Computed values

Ti<sub>4</sub>WRu<sub>3</sub> (P4/mmm) | r2SCAN | density of states within about 0.4 eV of the Fermi level 0.506 states/eV per atom